DFT-r2SCAN run on Ti₄C₃N (R3̄m, rhombohedral), (112̄0) slab, film thickness 7.6 Å finished: workfunction = 3.90 eV
DFT-PBE run on ZrTiSi₂ (Pmn2₁, orthorhombic), (010) slab, film thickness 6.7 Å finished: workfunction = 2.65 eV
DFT (LDA) run on Sn, slab model of the (001) surface, film thickness ~9 Å finished: workfunction = 4.13 eV
DFT-PBEsol run on ZrSi2, (110) film, about 7 Å thick finished: workfunction = 3.15 eV
DFT (LDA) run on ZrNiSi₂ (Pmn2₁, orthorhombic), (100) slab, film thickness 7.7 Å finished: workfunction = 4.08 eV
r2SCAN+rVV10 run on ScTaRu2Si2 (Pmn21), (100) surface, 8.0 Å film finished: workfunction = 4.47 eV
DFT-PBEsol run on CoAl₂, slab model of the (001) surface, approximately 8 Å thick, with Ru on the outermost Al sites finished: workfunction = 4.57 eV
DFT (LDA) run on AgAl₄ (C2/m, monoclinic), (100) slab, film thickness 8.2 Å finished: workfunction = 4.11 eV